Computed values

Task: estimate the r2SCAN+rVV10 result for Mo2PN4 (R-3m) (remark: the magnetic order is undecided).
Answer: largest local moment 0.61 μ_B, μ_0M_s 0.00 T, magnitude of the spin polarisation P at the Fermi energy 0.00 % and ferromagnetic stabilization energy relative to the lowest competing magnetic order -2.8 meV per magnetic atom

Q: What does r2SCAN give for BaGe2NbN5 (P212121)?
A: The computed minimum vertical gap between the valence and conduction bands is 3.08 eV.

Q: What does r2SCAN give for BaLaSbO5 (C2/m, no. 12) (non-spin-polarized)?
A: The E_f is -2.73 eV per atom.

Task: estimate the r2SCAN result for CsBiMoSe5 (P1, no. 1).
Answer: E_f -0.69 eV per atom

Task: estimate the r2SCAN+U result for MnFeF5 (Cmme).
Answer: computed band gap 1.40 eV

Q: What does r2SCAN give for Mn3Ge2Sb8 (R-3)?
A: The bulk modulus is 49 GPa.

Task: estimate the HSE06 result for Cu3Be2O5 (P-4m2, no. 115).
Answer: average altermagnetic splitting ⟨ΔE⟩ from HSE06 0.137 eV

Task: estimate the r2SCAN result for PaCo2 (I41/amd).
Answer: largest local moment 0.90 μ_B, μ_0M_s 0.22 T and magnitude of the spin polarisation P at the Fermi energy 0.00 %

Task: estimate the PBEsol result for Co2PdPtGe2 (Amm2, no. 38).
Answer: calculated density 11.77 g/cc, E_hull (compound itself excluded from the hull) 144 meV atom⁻¹ and DOS at the Fermi level 0.76 per eV per atom

Task: estimate the r2SCAN result for Na4ZnNiO3 (P4/mmm, no. 123).
Answer: volume per atom 15.0 Å³/atom

Q: What does PBEsol+DMFT at 600 K with a fixed double counting, paramagnetic give for NiNb3S6 (P6322) (double counting: fixed, bands: pbesol, kelvin: 600)?
A: The paramagnetic DMFT band gap is 0.0 eV, the DMFT mass enhancement 1/Z is 1.66, the coefficient of the T-linear electronic heat capacity per formula unit in DMFT is 42.7 mJ/(mol K²), the largest long-time local moment (z component, paramagnetic DMFT) is 0.62 μ_B and the largest unscreened (instantaneous) local moment along one axis within DMFT is 1.68 μ_B.
As measured, NiNb3S6 (P6322) has a band gap of 0 eV (metallic, no gap).

Task: estimate the r2SCAN result for KBaSb (F-43m, no. 216).
Answer: E(ZrBeSi-type) − E(this structure) -40 meV atom⁻¹